Simulation summary

LAK on r2SCAN geometries run on amorphous InGaZnO4 of low density (5.24 g/cm³), O atom (bonded to 1 In and 2 Ga; 3.54 Å from the defect) at an O vacancy holding one H (charge +1; as H on metal; the missing O was bonded to 1 In and 2 Zn; nearest metals In at 1.9 Å, Zn at 2.2 Å, Zn at 2.3 Å, Zn at 3.3 Å and In at 4.1 Å) (remark: such values missed their lab check; a learned potential made the glass; includes a lasting rearrangement of the glass) finished: ¹⁷O quadrupole coupling C_Q (eQV_zz/h) = 5.63 MHz